Calculated properties

intermetallic W3Ni4 (space group I4/mmm); r²SCAN; density 14.54 g/cm³; average nearest-neighbor distance 2.529 Å; a-axis lattice constant 3.110 Å; c-axis lattice parameter 18.57 Å; average first-shell bond length around the W site 2.723 Å
intermetallic LuGa2Al2 (space group I4/mmm), ε_biax = +2% in the (001) plane; GGA-PBEsol (remark: doubtful); total energy per atom referenced to zero strain 5.714 meV per atom